Computed values

- Ga2SSi(101) surface (space group #122): r2SCAN+rVV10 γ_surf 0.95 J m-2
- CaMo5O8(001) surface (space group #14): r²SCAN γ_surf 1.23 J m-2
- chalcopyrite AsGa2P(001) surface (space group #122): r2SCAN+rVV10 γ_surf 1.25 J m-2
- Ge3Mg2O8(100) surface (space group #12): r²SCAN γ_surf 0.94 J m-2
- Fe5Ir3(112) surface (space group #65): r2SCAN+rVV10 γ_surf 2.99 J m-2
- AuBaGa(210) surface (space group #198): r²SCAN γ_surf 0.78 J m-2
- C3Tc2Y2(001) surface (space group #12): r²SCAN γ_surf 1.62 J m-2
- CdN2Ti3(10-12) surface (space group #194): r²SCAN γ_surf 1.86 J m-2